Simulation summary

An O atom (neighbours Zn at 1.83 Å (which has 3 O), Zn at 1.96 Å (4 O), Zn at 2.02 Å (4 O), In at 2.40 Å (6 O); 2.82 Å from the defect) at an O vacancy (charge +2; the missing O was bonded to 1 Ga and 3 Zn; nearest metals Zn at 2.2 Å, Ga at 2.2 Å, Zn at 2.2 Å, Zn at 2.6 Å and Ga at 3.2 Å) in amorphous oxide with a metal composition of In:Ga:Zn = 2:1:3 (spectrum broadened by 1 eV, photon energies calibrated using the experimental ZnO peak) was studied in r²SCAN with a full core hole (remark: not checked against measurements; a learned potential made the glass; includes a lasting rearrangement of the glass), where its O K-edge σ_abs at peak 1 of 5 equals 0.95 Mb, its O K-edge absorption cross section at the 2nd of 5 peaks equals 0.87 Mb, its maximum cross-section of the 3rd of 5 peaks in the O K-edge absorption spectrum equals 0.53 Mb, its σ_peak (O K-edge, peak 4 of 5) equals 0.39 Mb and its σ_peak (O K-edge, peak 5 of 5) equals 0.45 Mb.
Within harmonic transition-state theory on RPBE//rev-vdW-DF2, Al(CH3)2Cl* → Al(CH3)2* + Cl* on F-precovered, Al-terminated Al3Ta(110) (15.1 F/nm²) (A = 1.4 nm²) (remark: the surface itself rearranges; the layer rearranges into a lower form than its reference; the layer has a lower arrangement that the search missed; counts from the reactant's rearranged layer; the search may have missed a lower arrangement of the layer; may include a further rebuilding of the surface; may be too fast, as any rise to the separated fragments isn't counted) is found to have a decadic logarithm of the forward rate coefficient in s⁻¹ at 200 °C of 11.3, a decadic logarithm of the forward rate coefficient in s⁻¹ at 300 °C of 11.5 and a decadic logarithm of the forward rate coefficient in s⁻¹ at 400 °C of 11.7.
the splitting of adsorbed H2 into 2 adsorbed hydrogen atoms on the rhodium (211) surface carrying 2.2 cyclopentadienyl groups per square nanometer (A = 1.78 nm²) was studied in harmonic transition-state theory on optB88-vdW//rev-vdW-DF2 (remark: the same calculation in rev-vdW-DF2 missed its lab check on clean surfaces' barriers; the layer rearranges into a higher form than its reference, and a lower one may exist), where its log10 of the reverse rate coefficient in s⁻¹ per surface site at 300 °C, for unit coverages of the reacting species equals 4.9 and its base-10 logarithm of the reaction probability per incident gas molecule at 300 °C, if not blocked by the layer equals -2.7.
A Ga atom (bonded to 4 O; 3.60 Å from the defect) at interstitial H (charge +1; as a hydroxyl; nearest metals In at 2.6 Å, Zn at 2.7 Å, In at 2.7 Å, Ga at 2.7 Å and In at 3.0 Å) in amorphous In-Ga-Zn oxide (In:Ga:Zn = 2:1:2) was studied in r2SCAN (remark: such values missed their lab check; a learned potential made the glass), where its NQCC C_Q for Ga-71 equals 26.0 MHz and its EFG asymmetry parameter η equals 0.15.
Within rev-vdW-DF2//r²SCAN+rVV10, a rearranged form of bare C54-TiSi2(001), after adsorbing 11.5 S per nm² (1.57 nm² cell) (remark: a rebuilt layer, which a real surface needn't reach) is found to have a work function Φ of 5.07 eV and a work function change upon surface modification of 0.48 eV.
Within r²SCAN molecular dynamics, the recoil ejection of NH from the surface of initially bare β-Si3N4(10-10), then modified (added HF: 0.8 per nm²) (kick along the outward normal to the group NH as a whole, which has 2 N-Si bonds to the surface and whose N lies 2.06 Å below the highest atom, 1.32 nm² cell at 0 K) (remark: not checked against measurements) is found to have a kinetic energy left in the outward centre-of-mass motion of NH once free of the surface, estimated for a recoil of 9.198 eV of 0.41 eV, a kinetic energy left in the outward centre-of-mass motion of NH once free of the surface, estimated for a recoil of 9.419 eV of 0.79 eV and a kinetic energy left in the outward centre-of-mass motion of NH once free of the surface, estimated for a recoil of 10.13 eV of 1.98 eV.
an excess Ir atom in non-crystalline CaMgSi2O6 (charge state +1, ground-state site in each structural model, averaged over models) was studied in r2SCAN (remark: a learned potential made the glass), where its Ir Bader charge equals 0.40 e and its total spin moment M_tot equals 0.0 μB.
Within ωB97M-V/C-PCM//B3LYP-D4, HO2⁻ oxidation of the Si–C bond of the low-k organosilicate model cluster Si(OH)F2–CH3 in water (1 M etchant, +3 explicit H2O, multi-step oxidation) (remark: this method missed its lab check; probably too high, as this functional overestimates saddles with a long O-O bond) is found to have a Gibbs energy of the second transition state relative to the separated reactants (C-O forms, Si-C breaks and O-O breaks, 25 °C) of 90.4 kJ/mol.
Al(CH3)2 adsorbed on (111)-oriented, Al/Sc-terminated Al3Sc after prior adsorption of 8.6 CH3 per nm² (A = 1.16 nm²) was studied in optB88-vdW//rev-vdW-DF2 (remark: the same calculation in rev-vdW-DF2 missed its lab check on clean surfaces), where its formation energy (reference species: Al(s), CH4(g), H2(g)) equals 1.31 eV and its coverage-induced change in adsorption energy from the clean surface (positive if weaker) equals 1.16 eV.
Within r²SCAN molecular dynamics, one impact of a neutral 15 eV Ar atom on clean Si(100)-p(2×2) asymmetric-dimer surface after addition of 10.2 Cl/nm² (impinging along the normal, 0.1 Å off the middle of the widest gap between top atoms, lateral distances 0.29 Å to Cl sitting 1.1 Å below the top and 0.60 Å to Si sitting 3.0 Å below the top, 0 K slab, depths referenced to the host's top atom (positive below, negative above)) (remark: one trajectory, not a mean) is found to have a lattice kinetic energy of the slab at time 449.6 fs of 3.87 eV and a lattice kinetic energy of the slab at time 491.6 fs of 3.30 eV.
Within LAK on r²SCAN geometries, an O atom (bonded to 2 Ga and 1 Zn; 3.62 Å from the defect) at an O vacancy (charge +2; the missing O was bonded to 3 Ga; nearest metals Ga at 2.6 Å, Ga at 2.7 Å, Ga at 2.8 Å, Ga at 3.0 Å and Ga at 3.4 Å) in amorphous Ga-Zn-O with Ga:Zn = 5:1 (remark: such values missed their lab check; a learned potential made the glass) is found to have a ¹⁷O C_Q of 4.23 MHz.
Within rev-vdW-DF2, CHOH on EtCp-precovered Mo(110) (2.3 EtCp/nm²) (A = 1.75 nm²) (remark: this method missed its lab check on clean surfaces; an adsorbed state may be short-lived; the clean surface's cell may differ in width) is found to have a coverage-induced change in adsorption energy from the clean surface (positive if weaker) of 0.22 eV.
Interstitial O (charge -2; 1.8 Å into the amorphous Al2O3 from the interface; nearest its centre are O at 0.0 Å, Al at 1.8 Å and Al at 1.9 Å) in a stack of non-crystalline Al2O3 layer over a non-crystalline InGaZnO4 underlayer was studied in PBEsol on HSE06 geometries (remark: atoms' shifts narrowly missed their lab check; one small model of the interface; includes a wider rearrangement of the stack; atoms move off their sites), where its O 1s ΔBE due to the defect (initial state, single atom, r = 2.7 Å from the defect centre) equals -0.46 eV, its initial-state O 1s binding-energy shift caused by the defect (one atom 2.8 Å from the defect's centre, the 4th highest in value of 4 sorts there) equals -0.36 eV, its defect-induced O 1s XPS binding energy shift in the initial-state approximation for an atom located 2.8 Å from the center of the defect, ranked 3rd of the 4 types there in descending order of value equals -0.29 eV, its initial-state ΔBE(O 1s) due to the defect (single atom, 2nd highest ΔBE of 4 site types 2.8 Å from defect center) equals -0.16 eV, its defect-induced O 1s XPS binding energy shift in the initial-state approximation for the one atom of the highest-valued of 4 types located 2.8 Å from the center of the defect equals -0.07 eV and its O 1s ΔBE due to the defect (initial state, single atom, r = 3.0 Å from the defect centre) equals -0.25 eV.
Within r²SCAN+rVV10, the band of the rock of CH3 bonded to N (the higher in wavenumber of 2 such; one mode per cell) at the reacting site after the step SiMe3(NMe2) → SiMe3* + NMe2* on bare monoclinic HfO2(-111) (1.3 nm² cell) (remark: not checked against measurements; the product may have lower forms) is found to have an IR intensity per cell with the field normal to the surface of 5.8 km/mol.
the oxygen vacancy with an added hydrogen atom near the interface of amorphous SiO2 deposited on monolayer MoS2 (1.8 angstroms inside the SiO2 (amorphous) from interface 1) was studied in HSE06+D3(BJ) (remark: one site in one model), where its net spin moment of the cell at charge -1 equals 0.00 μB, its distance from the H atom to its nearest bonded neighbor, Si, in the -1 charge state equals 1.463 Å, its IAO atomic charge of H for the defect in charge state -1 equals -0.17 e and its largest Hirshfeld-projected spin on any one atom, an Si atom, charge state -1 equals -0.19 μB.
Within r2SCAN, an O atom (bonded to 2 In and 2 Zn; to 2 In and 1 Zn without the defect; 3.79 Å from the defect) at an O vacancy with one H 3.7 Å away (charge -1; as H on metal; the missing O was bonded to 4 Zn; the metals nearest to the vacant site are Zn at 1.3 Å, Zn at 1.7 Å, Zn at 1.7 Å, Zn at 2.8 Å and In at 3.3 Å) in amorphous In-Zn-O with In:Zn = 1:3 (remark: such values missed their lab check; a learned potential made the glass; it may ionize in a larger cell; metals trap two of the electrons, and in HSE06 such forms are almost never as stable as charge +1; includes a lasting rearrangement of the glass) is found to have a ¹⁷O C_Q of 3.57 MHz and an EFG asymmetry parameter η of 0.55.
Within TASK on r²SCAN geometries, In-site-doped InAs (F-43m) with 5.6×10²⁰ Pb atoms per cm³ (3.12% of that sublattice) (ordered neutral dopants, r2SCAN+rVV10 lattice parameters of the pristine host, spin-orbit coupling neglected) (remark: not checked against measurements; its carriers are neither clearly free nor bound; the conduction band edge is ill-defined) is found to have a doping-induced conduction band edge shift ΔE_c for the lowest split level (majority spin) of -0.326 eV, a share of spectral weight held by the lowest level resulting from the splitting of the majority-spin CBM of 66 %, a change in energy on doping of the second-lowest component of the split majority-spin conduction band edge of 0.373 eV and a majority-spin spectral weight of the second-lowest split conduction-band-edge level of 32 %.
Ca migration by the vacancy mechanism in RuTi (Pm-3m) (on Ti's site, paired with a vacancy of Ti, rich limits set by the pure elements or spontaneous vacancies, ignoring other compounds) was studied in RPBE on r²SCAN geometries (remark: the same calculation in r2SCAN missed its lab check; may not be converged with the cell's size; an upper bound; diffusion in real samples may be far faster), where its Q with thermal equilibrium vacancies (Ru-rich limit) equals 4.33 eV and its Q with thermal equilibrium vacancies (Ti-rich limit) equals 5.81 eV.
Within DD-PBE0, interstitial F in amorphous In-Ga-Zn oxide (In:Ga:Zn = 4:2:3) (mean over sites) (remark: a learned potential made the glass; not checked against measurements; a lower hop is often missed; one hop doesn't show how mobile it is) is found to have a minimum single-hop activation energy for F migration, q = -1 of 1.37 eV.
Within r²SCAN+rVV10, the etch step *NH + HF(g) → F (on 1 Mo) + *NH-H (HF splitting its H-F bond; once the site has reacted with 1 HF) on clean (001) facet of β-Mo2N (cell area 1.44 nm²) (remark: r2SCAN+rVV10's magnetism here may be an artefact; the surface is metastable, as it has a lower form) is found to have a N-H distance of the newly formed bond in the product of 1.02 Å.
A Zn atom (bonded to 4 O at 1.94 to 2.04 Å) in amorphous Ga-Zn oxide (Ga:Zn = 1:5) (defect-free, quenched sample 4) was studied in r²SCAN with semicore states (remark: such values missed their lab check; a learned potential made the glass), where its QCC C_Q for Zn-67 equals 24.8 MHz.
Within r2SCAN, Si on Y's site next to Si on Y's site in cubic Y2O3 (Ia-3) (charge +2, on the Y site with 6 O at 2.25 to 2.33 Å, atom: O with 1 Si at 1.69 Å and 3 Y at 2.43 to 2.54 Å, 1.7 Å from the defect) is found to have a QTAIM atomic charge of O in the ground state of -1.58 e and a Bader charge difference Δq of O (defective minus pristine crystal) of -0.11 e.
Au on Al's site in RhAl (Pm-3m) was studied in RPBE on r²SCAN geometries (remark: not checked against measurements), where its heat of solution of gold (references: bulk Au and bulk Al) equals 2.26 eV.
Within HSE06 on r²SCAN geometries, a Ga atom (bonded to 5 O; 2.98 Å from the defect) at an O vacancy (charge 0; the missing O was bonded to 3 Ga; nearest metals Ga at 1.4 Å, Ga at 1.8 Å, Ga at 2.2 Å, Ga at 2.8 Å and Ga at 3.0 Å) in amorphous Ga2O3 (remark: such values missed their lab check; a learned potential made the glass) is found to have a NQCC C_Q for Ga-71 of 14.7 MHz.
The Pd_Ge defect in rutile germanium dioxide (M_tot = 0 μ_B at q = 0, M_tot = 1 μ_B at q = -1) was studied in r2SCAN (remark: such values missed their lab check), where its full width at half maximum of the emission band at 0 K for hole capture at charge -1 equals 0.61 eV.
an unsupported 8-cation-layer Hf0.5Zr0.5O2 (001) slab cleaved from the tetragonal P42/nmc phase (Miller indices referred to a 3.6 × 3.6 × 5.2 Å cell, alternating Hf and Zr planes, 2 H2O adsorbed per 26 Å² cell on each surface) was studied in r²SCAN+rVV10 (remark: not checked against measurements; it may have no barrier to the lower form; sensitive to the arrangement of H; only metastable; the k-mesh can miss a band edge), where its ionization energy of the surface with the higher vacuum level equals 5.97 eV, its ionization energy (IE) on the side with the lower vacuum energy equals 5.14 eV, its depth of the conduction band minimum below the higher of the two surface vacuum levels equals 1.45 eV, its electron affinity χ at the face with the lower vacuum level equals 0.62 eV and its calculated bandgap energy (counting any surface states) equals 4.52 eV.
Ni (nickel) (Fm-3m) (fully relaxed (111)[-1-12] shear deformation) was studied in PBEsol, where its lowest phonon frequency at 14% shear strain (small-supercell wavevectors, translational modes excluded, negative if imaginary) equals 2.07 THz.
Within PBEsol on rescaled r²SCAN geometries, one carbon atom introduced into the amorphous Ti35Si22N43 structure (single model, transition state limiting the easiest long-range path, neighbours Si (1.79 Å), Si (1.94 Å), Ti (1.94 Å), ZPE not included) (remark: not checked against measurements; a site's energy may be too low, if the glass itself settled; a most stable site has a host atom moved to another place, and a lower one may have been missed; for H in metallic glasses such barriers are mostly above the measured ones; a learned potential made the glass) is found to have an activation energy for diffusion of 2.57 eV.
An O atom (bonded to 1 Ga and 2 Zn at 1.81 to 1.96 Å) in amorphous Ga-Zn-O with Ga:Zn = 1:1 (quenched sample no. 5, free of defects) was studied in r²SCAN with semicore states (remark: such values missed their lab check; a learned potential made the glass), where its ¹⁷O C_Q equals 4.25 MHz.
Within BEEF-vdW on rescaled rev-vdW-DF2 geometries, Ti in place of one Co atom 1.9 Å below the Co/Si-terminated CoSi2(110) surface (Ti relaxes off the site) (remark: the same calculation in rev-vdW-DF2 missed its lab check on pure metals; metastable, as the impurity lies lower away from the site) is found to have a substitution energy of Ti for Co relative to solid Ti and ferromagnetic bulk Co of 1.24 eV.
The reaction Co* + 2 Cl* + 2 HBr(g) → CoBr2(g) + 2 HCl(g) at the added Co atom (originally bonded to 4 Cl) on CoCl2(10-14) with one added CoCl2 unit (1.49 nm² cell) was studied in rev-vdW-DF2//r²SCAN+rVV10 (remark: r2SCAN+rVV10 missed its lab check on which materials etch; its electronic state is in doubt), where its overall reaction energy, normalised to the number of atoms removed equals 1.00 eV.
Within PBEsol, polar orthorhombic (Pca21) ZrO2 with Ga on 12.5% of the cation sites and compensating vacancies on 3.12% of the O sites (epitaxially strained to the (001) plane of the polar phase at +2% biaxial strain, in its own lowest-energy orientation, single Zr28Ga4O62 SQS) (remark: not checked against measurements; the best-oriented polar phase is strongly distorted) is found to have a pseudocubic lattice parameter, shortest axis of 4.979 Å, a middle pseudocubic lattice parameter of 5.137 Å and a pseudocubic long-axis length of 5.354 Å.